Rb<sub>3</sub>NpGe<sub>2</sub>O<sub>8</sub> in No. 12 | r2SCAN+U | volume: 17 Å³ per atom
C<sub>14</sub>H<sub>10</sub> in No. 4 | r2SCAN+rVV10 | second-order elastic constant C<sub>11</sub>: 13.1 GPa | second-order elastic constant C<sub>12</sub>: 11.5 GPa | second-order elastic constant C<sub>13</sub>: 6.3 GPa | second-order elastic constant C<sub>22</sub>: 13.7 GPa | second-order elastic constant C<sub>23</sub>: 5.6 GPa | second-order elastic constant C<sub>33</sub>: 24.4 GPa
Li<sub>2</sub>AgAl in No. 216 | DFT (r2SCAN) | shear modulus of elasticity: 30.3 GPa | Young's modulus E: 76.6 GPa | Poisson's ratio ν: 0.26 | density ρ: 4.00 g/cm³ | bulk modulus under hydrostatic loading: 53.8 GPa | universal anisotropic index: 2.4
MgIrAl in No. 189 | DFT (r2SCAN) | width of the hyperbolic frequency range: 0.00 eV | mean imaginary dielectric constant ε₂ due to interband transitions at wavelengths of 800 to 2500 nm: 44
SrLa2Ga4 in Immm | DFT (r2SCAN) | absolute value of the nuclear quadrupole coupling constant of lanthanum: 5.71 MHz | La NQR frequency ν<sub>NQR</sub> (highest line): 1.22 MHz
BaCuFeF<sub>7</sub> in No. 9 | r2SCAN+U | Pugh's ratio B/G: 2.34 | longitudinal speed of sound: 4.58 km/s | speed of sound (transverse waves): 2.39 km/s | mean sound velocity v<sub>m</sub>: 2.68 km/s | Debye temperature: 337 K | κ<sub>min</sub>: 0.93 W/m-K
ZrCoIrAl in No. 216 | DFT (r2SCAN) | plasma frequency: 3.27 eV | rms Fermi velocity ⟨v_F²⟩^(1/2): 4.63 ×10⁵ m/s | ρ<sub>0</sub> × λ: 22.3 ×10⁻¹⁶ Ω m²
Hf3Zr3ZnBi2 in P-62m | DFT (r2SCAN) | zz component of the Bi electric-field-gradient tensor in its principal axis system: 5.89 ×10²¹ V/m² | electric field gradient asymmetry η at the bismuth nucleus: 0.00 | absolute value of the nuclear quadrupole coupling constant of bismuth: 60.1 MHz | Bi NQR frequency ν<sub>NQR</sub> (highest line): 10.0 MHz
Ba3Mg2Zn4 in C2/m | DFT (r2SCAN) | λ at the reflectance dip: 520 nm | reflectivity at the dip: 47 %
KAl2Br8 in P-1 | r2SCAN+rVV10 shifted to the HSE06 gap | long-wavelength refractive index: 1.85 | electronic dielectric constant: 3.42 | RI at 589 nm: 1.80 | long-wavelength refractive-index anisotropy: 0.306 | birefringence Δn at 589 nm: 0.247 | direct absorption onset at α = 1 μm⁻¹: 1.65 eV
Hf<sub>4</sub>MnZn<sub>3</sub> in No. 123 | DFT (r2SCAN) | optical dielectric constant (real part, 633 nm): 8.6 | imaginary permittivity ε″ at 633 nm: 27
Cs<sub>2</sub>Fe(CO<sub>3</sub>)<sub>2</sub> in No. 12 | r2SCAN+U | hull distance: 47 meV per atom | density ρ: 4.30 g/cm³
Cm<sub>2</sub>Br<sub>5</sub> in No. 11 | r2SCAN+rVV10 | size of the spin moment μ<sub>S</sub> per curium atom with spin-orbit interaction included: 6.77 Bohr magnetons
hexagonal barium vanadium trisulfide | DFT (r2SCAN) | magnetic moment at the V site: 1.13 Bohr magnetons | magnetic moment at the S site: -0.08 Bohr magnetons
Li4CrSbPo2O12 in P1 | DFT (r2SCAN) | shortest Cr–O distance: 1.65 Å | shortest Li–O distance: 1.95 Å | shortest Sb–O distance: 1.95 Å | shortest Po–O distance: 1.99 Å
Mo<sub>3</sub>MnAl<sub>2</sub>C<sub>2</sub> in No. 156 | DFT (r2SCAN) | magnetisation μ<sub>0M</sub>: 0.25 T | spin polarisation at the Fermi level: -30 %
Tl3PbMn2Cl9 in P-3m1 | hybrid DFT (HSE06) | calculated energy band gap: 4.3 eV
HgAs2S4 in C2/m | r2SCAN+rVV10 | volume: 23 Å³ per atom
SrCa2Pd2Pt7 in R-3m | DFT (r2SCAN) | Fermi-level DOS including spin-orbit effects: 0.48 per eV per atom
BaPd<sub>2</sub>In in No. 59 | DFT (r2SCAN) | reflectance at 450 nm: 42 % | reflectance at 550 nm: 53 % | reflectance at 633 nm: 60 % | reflectance at 650 nm: 62 %
Na2Se3U in C2/m | hybrid DFT (HSE06) | calculated minimum direct energy gap: 2.20 eV
CuAu<sub>6</sub> in No. 166 | DFT (r2SCAN) (remark: elastically unstable) | second-order elastic constant C<sub>11</sub>: 192 GPa | second-order elastic constant C<sub>12</sub>: 141 GPa | second-order elastic constant C<sub>13</sub>: 119 GPa | second-order elastic constant C<sub>33</sub>: 210 GPa | second-order elastic constant C<sub>44</sub>: 6.6 GPa | second-order elastic constant C<sub>14</sub>: 22.7 GPa
CoIr<sub>2</sub> in No. 63 | DFT (r2SCAN) | ρλ along the worst axis: 14.2 ×10⁻¹⁶ Ω m²
Fr<sub>2</sub>AgAsBr<sub>6</sub> in No. 225 | r2SCAN+rVV10 | effective mass of electrons: 0.27 mₑ